PBEsol + Landauer transport predicts that Cl substituting for Si at the Σ9 (221)[1-10] symmetric tilt grain boundary in fluorite CoSi2 (solute concentration per unit boundary area: 2.36 nm⁻²) (remark: the same calculation in r2SCAN missed its lab check on pure metals' clean boundaries; may not be converged) has a change in specific resistance relative to the clean grain boundary of -0.18 fΩ m², an areal resistance of 1.71 fΩ m², a mean reflection coefficient for electrons of 58.4 % and a G/A (Landauer) of 0.3409 ×10¹⁵ S/m².

LAK + Landauer transport gives F at the Σ9 (221)[1-10] symmetric tilt grain boundary in fcc Rh (substituting for Rh, 2.31 solute atoms per nm²) (remark: the same calculation in r2SCAN missed its lab check on pure metals' clean boundaries; may not be converged) a change in specific resistance relative to the clean grain boundary of 0.047 fΩ m², an areal resistance of 0.443 fΩ m², a mean reflection coefficient for electrons of 50.2 % and a G/A (Landauer) of 1.132 ×10¹⁵ S/m².

r2SCAN + Landauer transport predicts that the bcc Mo Σ3(110) twist GB with Sn solute (substitutional at Mo site, 1.19 solute atoms/nm²) (remark: this method missed its lab check on pure metals' clean boundaries; may not be converged) has a change in specific resistance relative to the clean grain boundary of 0.167 fΩ m², an areal resistance of 0.927 fΩ m², a mean reflection coefficient for electrons of 51.7 % and a G/A (Landauer) of 0.5583 ×10¹⁵ S/m².

r2SCAN + Landauer transport predicts that Cl substituting for Ru at the Σ3 (112)[1-10] symmetric tilt grain boundary in CsCl-type RuAl (2.29 solute atoms per nm²) (remark: this method missed its lab check on pure metals' clean boundaries; may not be converged) has a change in specific resistance relative to the clean grain boundary of 0.79 fΩ m², an areal resistance of 1.44 fΩ m², a mean reflection coefficient for electrons of 66.4 % and a G/A (Landauer) of 0.4595 ×10¹⁵ S/m².

PBEsol + Landauer transport predicts that O at the Σ11 (113)[1-10] symmetric tilt grain boundary in fcc Cu (interstitial, 3.14 solute atoms per nm²) (remark: the same calculation in r2SCAN missed its lab check on pure metals' clean boundaries; may not be converged) has a change in specific resistance relative to the clean grain boundary of 0.292 fΩ m², an areal resistance of 0.357 fΩ m², a mean reflection coefficient for electrons of 28.8 % and a G/A (Landauer) of 0.8084 ×10¹⁵ S/m².

LAK + Landauer transport gives O interstitial at the asymmetric 64° (8 -9 1 12)/(3 2 -5 -18) grain boundary in hcp Ru (MLIP stability rank 99/159 (rank 1 most stable), solute coverage 0.8 atoms/nm²) (remark: the same calculation in r2SCAN missed its lab check on pure metals' clean boundaries) a change in specific resistance relative to the clean grain boundary of 0.073 fΩ m², an areal resistance of 0.772 fΩ m², a mean probability of electron backscattering into the (8 -9 1 12) grain for incidence from that grain of 56.3 %, a mean probability of electron backscattering into the (3 2 -5 -18) grain for incidence from that grain of 58.1 % and a G/A (Landauer) of 0.7413 ×10¹⁵ S/m².

LAK + Landauer transport gives Al segregated to the Σ11 (113)[1-10] symmetric tilt GB in face-centred cubic Ir (substitutional at Ir site, 8.16 solute atoms/nm²) (remark: the same calculation in r2SCAN missed its lab check on pure metals' clean boundaries; may not be converged) a change in specific resistance relative to the clean grain boundary of 0.602 fΩ m², an areal resistance of 0.901 fΩ m², a mean reflection coefficient for electrons of 64.4 % and a G/A (Landauer) of 0.7145 ×10¹⁵ S/m².

r2SCAN + Landauer transport gives NiAl (CsCl structure) Σ3 (112)[1-10] STGB containing Ru substituted for Al (solute concentration per unit boundary area: 1.24 nm⁻²) (remark: this method missed its lab check on pure metals' clean boundaries; a lower, rearranged form isn't counted; may not be converged) a change in specific resistance relative to the clean grain boundary of 0.171 fΩ m², an areal resistance of 0.462 fΩ m², a mean reflection coefficient for electrons of 32.6 % and a G/A (Landauer) of 0.7056 ×10¹⁵ S/m².

LAK + Landauer transport gives interstitial N at the Σ3 (112)[1-10] symmetric tilt grain boundary in L12 Al3Sc (solute concentration per unit boundary area: 0.61 nm⁻²) (remark: the same calculation in r2SCAN missed its lab check on pure metals' clean boundaries; may not be converged) a change in specific resistance relative to the clean grain boundary of 0.13 fΩ m², an areal resistance of 1.91 fΩ m², a mean reflection coefficient for electrons of 51.7 % and a G/A (Landauer) of 0.2712 ×10¹⁵ S/m².

r2SCAN + Landauer transport predicts that O at the asymmetric 82° grain boundary (-1 3 -2)/(-1 0 1) in C54 TiSi2 (lowest arrangement found, 4.97 solute atoms per nm², with a the shortest axis and c the longest) (remark: this method missed its lab check on pure metals' clean boundaries; the solute changed the boundary's structure; a lower structure may exist) has a change in specific resistance relative to the clean grain boundary of 0.4 fΩ m², an areal resistance of 2.41 fΩ m², a mean probability of electron backscattering into the (-1 3 -2) grain for incidence from that grain of 60.1 %, a mean probability of electron backscattering into the (-1 0 1) grain for incidence from that grain of 61.0 % and a G/A (Landauer) of 0.2513 ×10¹⁵ S/m².

PBEsol + Landauer transport predicts that asymmetric coincidence-site-lattice GB in bcc W, Σ = 75, 52.2°, (3 -4 0)/(2 -11 10), with C interstitial (MLIP stability rank 1/135 (rank 1 most stable), solute coverage 0.66 atoms/nm²) (remark: the same calculation in r2SCAN missed its lab check on pure metals' clean boundaries) has a change in specific resistance relative to the clean grain boundary of -0.013 fΩ m², an areal resistance of 1.46 fΩ m², a mean probability of electron backscattering into the (3 -4 0) grain for incidence from that grain of 56.4 %, a mean probability of electron backscattering into the (2 -11 10) grain for incidence from that grain of 57.0 % and a G/A (Landauer) of 0.3871 ×10¹⁵ S/m².